Computed values

Compound	Space group	Method	Surface energy [J/m2]
Pt3 Te2 (11-23)	R32, rhombohedral	r²SCAN	0.71